Computed values

ordered Hf$_{0.5}$Ti$_{0.5}$C [R$\bar{3}$m], -1.5% biaxial strain in the (0001) plane | r2SCAN (remark: doubtful) | energy relative to the unstrained cell: 9.374 meV/atom
ordered In$_{0.125}$Ga$_{0.125}$Al$_{0.75}$N [Pm], +1.2% uniaxial strain along [010] | PBEsol | energy relative to the unstrained cell: 1.360 meV/atom | uniaxial stress, positive in tension: 3.336 GPa
marcasite-type FeSe2 [Pnnm], +3% uniaxial strain along [001] | LDA (remark: doubtful) | energy relative to the unstrained cell: 9.906 meV/atom | uniaxial stress, positive in tension: 6.719 GPa
cubic diamond (C), +2% biaxial strain in the (001) plane, other dimensions held | PBEsol | calculated band gap: 3.44 eV [experiment: C (diamond, Fd-3m): band gap = 5.47 eV (undoped)]
BN [Fmm2] | PET-MAD-S 1.6 (machine-learned potential) (remark: doubtful: it includes the strain energy of another functional's geometry) | energy relative to the P63/mmc structure: -7.13 meV/atom
Ga$_5$AlN$_5$Sb [P3m1] | PBEsol | lowest optical phonon at the zone centre (negative if imaginary): 25.36 cm⁻¹
pseudocubic CdIn$_2$Se$_4$, -0.5% biaxial strain in the (001) plane | PBEsol | mean electron effective mass: 0.11 electron masses [experiment: unstrained CdIn2Se4 (α, P-42m): electron mass = 0.15 m_e (300 K, thermoelectric power)]
MoCo2Al [P4/mmm] | EAM (force field) (remark: doubtful: it relaxed to a cell whose proportions differ from the given one's by over 8%) | volume: 13.6 Å³ per atom
CaMgO$_2$ [Imma] | rigid-ion Morse (force field) | energy relative to the P4/mmm order: -39.27 meV/atom
SC16 AlAs | GFN1-xTB (tight binding) | bulk modulus: 67 GPa [experiment: AlAs (zincblende, F-43m): bulk modulus = 77 GPa]
ordered AlSe$_{0.5}$S$_{0.5}$ [P$\bar{6}$m2], -3.6% biaxial strain in the (0001) plane | PBE+D3(BJ) | lattice constant a: 3.506 Å | lattice constant c: 16.26 Å | density: 3.165 g/cm³ | mean distance to the nearest neighbour: 2.346 Å | shortest distance from S to its first shell of neighbours: 2.299 Å | longest distance from S to its first shell of neighbours: 2.299 Å
ordered InP$_{0.5}$As$_{0.5}$ [P$\bar{4}$m2] | PET-OMat-S (machine-learned potential) | lowest optical phonon at the zone centre (negative if imaginary): 59.17 cm⁻¹
Ga$_2$Si$_2$O$_7$ [Fd$\bar{3}$m], at 6 GPa | PBEsol (remark: doubtful) | static dielectric constant: 72.1
Ti$_5$Sn$_3$ [P6$_3$/mcm], +2.4% biaxial strain in the (0001) plane | LDA | density of states within about 0.4 eV of the Fermi level: 1.015 states/eV per atom
Mg3Zn2O5 [R-3m], -3% uniaxial strain along [1-100] | LDA | calculated smallest direct gap: 2.381 eV
InGaAlP3 [Imm2] | PET-OMAD-S (machine-learned potential) | elastic Debye temperature: 364.8 K
Hf$_2$Zr$_3$SiCN$_3$ [Imm2] | PBEsol | formation energy: -1.32 eV per atom
CuSn4As3 [P-6m2] | SCAN | density of states within about 0.2 eV of the Fermi level: 0.457 states/eV per atom
H$_3$Cu$_2$O$_3$Br [R$\bar{3}$m] | SevenNet-l3i5 (machine-learned potential) | lowest optical phonon at the zone centre (negative if imaginary): 29.50 cm⁻¹
Hf$_2$Ta$_2$NbC$_5$ [R$\bar{3}$m], -2% biaxial strain in the (0001) plane | rSCAN | calculated band gap: 0.00 eV
MnBiSbTe$_4$, two-dimensional structure | LDA (VWN) | calculated band gap: 0.20 eV
HfZrO4 [R-3m], at 6 GPa | AM05 | hole mass (harmonic mean over directions): 0.703 m_e
cubic ZnTe | PBE (remark: doubtful) | static dielectric constant: 12.0 [experiment: static permittivity = 10.1 (zincblende, single crystal, clamped)]
Mo$_6$Cr$_7$ [R$\bar{3}$m] | MACE-MPA-0 (machine-learned potential) | formation energy: 0.09 eV per atom
B5N2As3 [Imm2], at 4 GPa | PET-OMat-S (machine-learned potential) | volume: 10.2 Å³ per atom
Sn$_2$PbSi$_5$ [Cmm2], -2% biaxial strain in the (001) plane | r2SCAN | density of states within about 0.2 eV of the Fermi level: 0.066 states/eV per atom | energy relative to the unstrained cell: 7.707 meV/atom | mean in-plane stress, positive in tension: -2.465 GPa
HfTa$_4$W$_2$C$_7$ [R3m], -0.75% biaxial strain in the (0001) plane | r2SCAN | volume: 11.0 Å³ per atom
ordered Cd$_{0.5}$Hg$_{0.5}$BrI [P$\bar{4}$m2] | PBE+D3(BJ) | lowest optical phonon at the zone centre (negative if imaginary): 13.15 cm⁻¹
NaInS2 [R-3m], +2.4% biaxial strain in the (0001) plane | PBE | strain normal to the (0001) plane: -1.547 %
Pb$_2$ZrSnO$_6$ [I4mm], +0.5% biaxial strain in the (001) plane | LDA | energy relative to the unstrained cell: 0.594 meV/atom | mean in-plane stress, positive in tension: 1.416 GPa
Ge7C [Pmn21] | LDA | elastic Debye temperature: 397.2 K
Ti2TaCo3 [Cm] | r2SCAN | calculated band gap: 0.00 eV